Computed values

Compound	Space group	System	Method	Result
Na2HgIn3	Pmm2	-	DFT (r2SCAN)	field gradient Vzz (Hg) 35.2 ×10²¹ V/m²; field gradient's asymmetry (Hg) 0.02; quadrupole coupling size (Hg) 329 MHz; highest NQR line (Hg) 165 MHz
Hg2IrF8	C2/m	-	DFT (r2SCAN)	field gradient Vzz (Hg) 15.8 ×10²¹ V/m²; field gradient's asymmetry (Hg) 0.58; quadrupole coupling size (Hg) 148 MHz; highest NQR line (Hg) 77.8 MHz; field gradient Vzz (Ir) -41.6 ×10²¹ V/m²; field gradient's asymmetry (Ir) 0.49
Mn2ZnGa	Pmmn	-	DFT (r2SCAN)	nearest neighbours (Mn–Ga) 2.66 Å; nearest neighbours (Mn–Zn) 2.66 Å
Ba2IrCuGa6	R-3m	Ir-193 Mossbauer data	DFT (r2SCAN)	quadrupole splitting (Ir) 1.33 mm/s; field gradient Vzz (Ir) 8.62 ×10²¹ V/m²; field gradient's asymmetry (Ir) 0.01
ScHfFeCo	P4mm	-	r2SCAN+SOC	magnetic anisotropy constant 0.83 MJ/m³; magnetic anisotropy energy 0.16 meV per magnetic atom
CePtIn4	Cmcm	-	DFT (r2SCAN)	field gradient Vzz (Pt) 5.32 ×10²¹ V/m²; field gradient's asymmetry (Pt) 0.11
film of MgF2 (110) on BAs (111)B	-	-	r2SCAN+rVV10	work of separation 0.31 J/m²; shortest distance across 1.51 Å; interface dipole -0.58 eV
Ba3CoON2	P4/mmm	-	hybrid DFT (HSE06)	calculated least direct gap 1.86 eV
Fe4Zn	Fmmm	-	r2SCAN+SOC	magnetic anisotropy constant 0.51 MJ/m³; magnetic anisotropy energy 0.048 meV per magnetic atom; magnetic anisotropy field 0.62 T; magnetic hardness parameter 0.39; bound on the energy product 708 kJ/m³
CaHfAu2	P4/mmm	Au-197 Mossbauer data	DFT (r2SCAN)	quadrupole splitting (Au) -0.45 mm/s; field gradient Vzz (Au) -4.27 ×10²¹ V/m²; field gradient's asymmetry (Au) 0.00
Sr3CaAu2	C2/m	-	DFT (r2SCAN)	resistivity times mean free path along worst axis 41.2 ×10⁻¹⁶ Ω m²; spin polarisation of current 1 %
AuAlTe2	Pccm	-	r2SCAN+rVV10	field gradient Vzz (Au) -43.6 ×10²¹ V/m²; field gradient's asymmetry (Au) 0.24; quadrupole coupling size (Au) 577 MHz; highest NQR line (Au) 291 MHz